With rev-vdW-DF2, we obtain for gaseous La(iPr-guan)3 (from the crystal with space group C2/c, 4 formula units per primitive cell, hypothetical packing copied from the Nd analogue) a dipole moment of 0.04 D and a mean La-N bond length of 2.532 Å.
With ωB97X-D3(BJ), we obtain for the ligand redistribution Rh(CH3)2Cl(g) + Al(CH3)3(g) → Rh(CH3)3(g) + Al(CH3)2Cl(g) a Rh-C distance (new bond in the first product) of 1.97 Å, a Rh-C Mayer bond order (new bond in the first product) of 1.07, a Hirshfeld charge on the Rh in the first product of 0.37 e, a Al-Cl distance (new bond in the second product) of 2.11 Å, a Al-Cl Mayer bond order (new bond in the second product) of 1.14 and a Hirshfeld charge on the Al in the second product of 0.58 e.
Calculations on randomly placed Ti atoms on Rh sites in Rh [Fm-3m] (2.9 per 100 lattice sites) with LDA on PBEsol geometries yield a density of states at the Fermi level of 1.2 states/(eV atom).
With ωB97M-V/SMD//B3LYP-D4 with 12 explicit outer waters plus a DLPNO-CCSD(T) correction found without them, we obtain for the acid dissociation [Bi(C2H3O2)(H2O)6]²⁺ ⇌ [Bi(C2H3O2)(OH)(H2O)4]⁺ + H2O + H⁺ in water (ligand, in any protonation state: acetate) (remark: the same calculation in ωB97M-V/SMD missed its lab check; the method's mean absolute error on like measurements is 1.9 log units; a structure keeps a stray imaginary mode) a pKa at 25 °C of 1.9.